Simulation summary

Formula & Space group & Theory & Remark & top zone-centre optical mode [1/cm] \\
\hline
Al3P2As & I-4m2 & GFN1-xTB (tight binding) & without LO-TO splitting & 406 \\